First-principles data

Task: estimate the DD-PBE0 on HSE06 geometries result for an arsenic–vacancy defect pair (As_N–V_Ga) in hexagonal gallium mononitride (charge -2, spin 1/2, about Cs symmetry, nucleus: Ga with 3 N at 1.94 to 1.97 Å and 1 As at 2.37 Å, 2.37 Å from the atom with the most spin).
Answer: CQ(⁶⁹Ga) -8.91 MHz and net unpaired spin inside the atomic Voronoi polyhedron 0.045 electrons

Task: estimate the r2SCAN on HSE06 geometries result for a manganese atom occupying a gallium lattice site (Mn_Ga) in beta-gallium sesquioxide in C2/m, No. 12 (charge 0, spin 2, on the Ga site with 6 O at a mean 2.00 Å, about C1 symmetry, nucleus: Ga with 4 O at 1.81 to 1.87 Å, 3.35 Å from the atom with the most spin).
Answer: CQ(⁶⁹Ga) -16.7 MHz and net unpaired spin inside the atomic Voronoi polyhedron 0.006 electrons

Q: What does DD-PBE0 on HSE06 geometries give for a sulfur atom occupying an oxygen lattice site (S_O) in indium gallium zinc oxide (InGaZnO₄) in P2/m, No. 10 (Ga and Zn ordered in rows, charge +3, spin 1/2, on the O site with 3 In and 1 Zn at a mean 2.12 Å, about C1 symmetry, nucleus: Ga with 5 O at 1.86 to 2.15 Å, 4.13 Å from the atom with the most spin) (remark: this charge is never the stable one)?
A: The CQ(⁶⁹Ga) is 10.0 MHz and the net unpaired spin inside the atomic Voronoi polyhedron is 0.000 electrons.